According to HSE06, a Sn dopant on a Ga site paired with a Cd dopant on a Ga site in wurtzite gallium nitride (No. 186) (charge +1, spin 1/2, about Cs symmetry, nucleus: Ga with 4 N at 1.94 to 1.95 Å, 4.35 Å from the atom with the most spin, mean of 2 alike) (remark: the isotropic part lacks core polarization) has a principal ⁶⁹Ga hyperfine value (smallest in size) of -11.3 MHz, a principal ⁶⁹Ga hyperfine value (middle in size) of -13.7 MHz and a principal ⁶⁹Ga hyperfine value (largest in size) of -14.0 MHz.